Calculated properties

T-phase (P42/nmc) ZrO2 (100) film with 8 layers of metal ions and vacuum on both sides, indexed on a 3.6 × 3.6 × 5.2 Å cell, with 2 × (O replaced by 2 F) on each face per 37 Å² cell
functional: r2SCAN+rVV10
remark: not checked against measurements
interlayer spacing between cation layers 1 and 2 (numbered from the surface, averaged over both faces): 1.719 Å
interlayer spacing between cation layers 2 and 3 (numbered from the surface, averaged over both faces): 1.817 Å
interlayer spacing between cation layers 3 and 4 (numbered from the surface, averaged over both faces): 1.784 Å
interlayer spacing between cation layers 4 and 5 (numbered from the surface, averaged over both faces): 1.811 Å

unsupported 5-cation-layer Hf0.5Zr0.5O2 (011) slab cleaved from the antipolar Pbca phase, indexed on a 10.0 × 5.2 × 5.1 Å cell, Hf and Zr in alternate planes, bare
functional: r2SCAN+rVV10
remark: not checked against measurements; it may have no barrier to the lower form; only metastable
interlayer spacing between cation layers 1 and 2 (numbered from the surface with the higher vacuum level): 1.642 Å
interlayer spacing between cation layers 2 and 3 (numbered from the surface with the higher vacuum level): 1.841 Å
interlayer spacing between cation layers 3 and 4 (numbered from the surface with the higher vacuum level): 1.866 Å
interlayer spacing between cation layers 4 and 5 (numbered from the surface with the higher vacuum level): 1.654 Å

T-phase (P42/nmc) HfO2 (110) film with 5 layers of metal ions and vacuum on both sides, indexed on a 3.6 × 3.6 × 5.2 Å cell, bare, held to its symmetry
functional: r2SCAN+rVV10
remark: not checked against measurements; keeps its phase only while its symmetry is held
interlayer spacing between cation layers 1 and 2 (numbered from the surface, averaged over both faces): 2.583 Å
interlayer spacing between cation layers 2 and 3 (numbered from the surface, averaged over both faces): 2.552 Å